Simulation summary

rev-vdW-DF2 predicts that NiCp adsorbed on Ni-terminated δ-Ni2Si(100) (axes b < a < c) has a smallest bond length between Ni of the adsorbate and Si of the surface of 2.28 Å, a shortest adsorbate-surface Ni-Ni bond length of 2.43 Å, a smallest bond length between C of the adsorbate and Ni of the surface of 2.06 Å, a r_max(C–C), adsorbate-internal bonds of 1.48 Å and a r_max(Ni–C), adsorbate-internal bonds of 2.15 Å.
HSE06 (relaxed in HSE06) gives substitutional F at the O site in a-InGaZnO with In:Ga:Zn = 1:1:2 (Fermi level at E_c, μ referenced to ½E[F₂] and ½E[O₂]) (remark: a learned potential made the glass; not checked against measurements) a root-mean-square deviation of the formation energy from its site average, charge +1 of 0.26 eV.
harmonic transition-state theory on rev-vdW-DF2 gives the reaction MoO2F2* → MoOF2* + O* on Mo(110) (remark: this method missed its lab check on barriers; it probably has a faster way to split) a log₁₀ of the forward rate constant k_f (s⁻¹) at 200 °C of 10.5, a log₁₀ of the forward rate constant k_f (s⁻¹) at 300 °C of 10.9, a log₁₀ of the forward rate constant k_f (s⁻¹) at 400 °C of 11.2, a log10 of the reverse reaction rate per site in s⁻¹ at unit coverages and 300 °C of 7.3 and a log10 of the reaction probability per gas-surface collision at 300 °C of 0.0.
r2SCAN+rVV10 gives ZrO₂ (Pca2₁) doped with Ge at 6.25% of the cation sublattice (ε = -2% (biaxial), (001) film, Zr₃₀Ge₂O₆₄ SQS supercell, uniform P reversal, oxygen moving across the cation planes via a Pbcm structure) (remark: this method missed its lab check; real films switch at far lower fields) an ideal coercive field from the steepest point of the switching energy profile, forward of 13.5 MV/cm and a backward intrinsic coercive field (maximum-slope estimate from the switching path) of 13.8 MV/cm.